ordered HgSe0.2Te0.8 [I-4], gallium dopant on a mercury site (next to 4 Te), 1-in-15 replacement by N12 → calculated gap between filled and empty levels 0.000 eV
YNi4GaAl2 [R-3m], (11-20)-oriented surface, 8.0 Å slab by PBEsol → work function 4.39 eV
FeNi4Al [C2/m] by HSE06 (remark: doubtful: it includes the strain energy of another functional's geometry) → formation energy -0.29 eV/atom
SrMg2F6 [P-31m] by SevenNet-0 (machine-learned potential) → volume 14.2 Å³/atom
NbRu3, film, in (0001) orientation,, ≈9 Å thick, Ru → Pt substitution at the outermost Ru sites by HSE06 → work function 5.23 eV
Ga3AlP2As2 [Fmm2], neutral As-on-P antisite, 32-atom cell by HSE06 → calculated widest gap near the Fermi level 1.910 eV, calculated gap between filled and empty levels 1.910 eV
VPt3 [P6_3/mmc], (0001)-oriented surface, 4.5 Å slab by PBEsol → density of states within about 0.2 eV of the Fermi level 0.997 states/eV per atom, spin polarisation near the Fermi level 7.66 %, largest spin moment on one atom 0.096 μB
V5Mn6Ga [C2/m], tin dopant on a vanadium site (site 2 of 3), 1-in-10 replacement by r2SCAN (remark: doubtful) → density of states within about 0.4 eV of the Fermi level 0.449 states/eV per atom, spin polarisation near the Fermi level 15.25 %, net spin moment of the cell 15.05 μB, largest spin moment on one atom 3.283 μB
PdNiF6 [R-3], (11-20) surface, 4.9 Å film by HSE06 → electron affinity 6.77 eV
Hf2GeN [P6_3/mmc], (11-20)-oriented surface, 4.8 Å slab by PBEsol → work function 3.43 eV
lead selenide [P6_3/mmc] by PBEsol → bulk modulus 52 GPa [measured: PbSe (Fm-3m): bulk modulus 54.1 GPa (298 K)]
ordered Hf0.8Zr0.2Se1.2Te0.8 [P3m1], antimony dopant on a tellurium site (site 2 of 4), 1-in-12 replacement by r2SCAN (remark: doubtful: it includes the strain energy of another functional's geometry) → substitution energy 1.65 eV
BaSrUCoO6 [F-43m] by PBEsol (remark: doubtful) → density 7.440 g/cm³, mean distance to the nearest neighbour 2.204 Å, lattice constant a 8.201 Å, mean distance from Ba to its 12 nearest neighbours 2.900 Å, mean distance from Sr to its 12 nearest neighbours 2.900 Å
hP12-WB2 [P63/mmc], Te substituting for B (site 2 of 3), 1 in 32 by HSE06 → density of states within about 0.4 eV of the Fermi level 0.244 states/eV per atom
Ti3C2As [P6_3/mmc] by LDA → density of states within about 0.4 eV of the Fermi level 0.439 states/eV per atom
AcCN2F [P2_1/m], (010)-oriented surface, 6.2 Å slab by r²SCAN+SOC → electron affinity 1.01 eV
A15 Mo3Al [Pm-3n], niobium dopant on an aluminum site, 1-in-8 replacement by HSE06 (remark: doubtful: it includes the strain energy of another functional's geometry) → substitution energy 1.71 eV
IrPt2Ni3Al6 [P4mm], neutral nickel vacancy (next to 8 Al), vs. pure elements, 48 atoms/cell by r2SCAN → formation energy 1.04 eV
Zr2Nb3Fe [R-3m] by r²SCAN+rVV10 → density of states within about 0.4 eV of the Fermi level 0.850 states/eV per atom
MnFeAl2 [Cmcm], (110)-oriented surface, 12.2 Å slab by r2SCAN (remark: doubtful: it includes the strain energy of another functional's geometry) → surface energy 1.57 J/m2
NbVW [Imma] by HSE06 → density of states within about 0.4 eV of the Fermi level 0.357 states/eV per atom
copper cobalt germanium sulfide [I-42m] by PBEsol (remark: not the ground state; doubtful: the moment doesn't fit the electron count, so bands are partly filled on this k-mesh) → density of states within about 0.4 eV of the Fermi level 0.480 states/eV per atom, spin polarisation near the Fermi level -42.34 %, largest spin moment on one atom 1.826 μB
discandium carbide [P-3m1], iron dopant on a scandium site, 1-in-18 replacement by rSCAN (remark: doubtful: it includes the strain energy of another functional's geometry) → substitution energy 1.36 eV
Ca2B2SiO7 [P-42_1m], (100)-oriented surface, 7.1 Å slab by GW (G0W0 from r²SCAN) (remark: doubtful) → calculated band gap 7.23 eV
CoCuAl [F-43m], lithium dopant on a copper site, 1-in-16 replacement by r2SCAN → density of states within about 0.4 eV of the Fermi level 0.543 states/eV per atom, spin polarisation near the Fermi level -32.39 %, net spin moment of the cell 27.33 μB, largest spin moment on one atom 1.804 μB
D022 TaAl3 [I4/mmm], Ti substituting for Al (site 1 of 2), 6.67% Ti by r2SCAN → density of states within about 0.4 eV of the Fermi level 0.246 states/eV per atom
InAl2As2Sb [I-4m2], (100)-oriented surface, 10.6 Å slab by TASK → calculated smallest direct gap 1.878 eV
ordered In2S1.5Se1.5 [Pm], freestanding sheet, 1-layer slab by HSE06+D3(BJ) → calculated smallest direct gap 1.262 eV, hole mass (harmonic mean over directions) 0.406 m_e
ordered Hf0.5Zr0.5O2 [I4_1/amd], neutral zirconium vacancy, simulation box of 24 atoms by PBEsol (remark: doubtful: the moment doesn't fit the electron count, so bands are partly filled on this k-mesh) → net spin moment of the cell 2.781 μB, largest spin moment on one atom 0.280 μB
InGa3Al3N7 [R3m] by r²SCAN50 → calculated widest gap near the Fermi level 5.046 eV, calculated gap between filled and empty levels 5.046 eV
Hf8C3N2 [C2/m] by PBEsol → density of states within about 0.4 eV of the Fermi level 0.377 states/eV per atom
LiEuPSe4 [Ama2] by PBEsol → density of states within about 0.4 eV of the Fermi level 1.285 states/eV per atom, spin polarisation near the Fermi level 95.84 %, largest spin moment on one atom 6.779 μB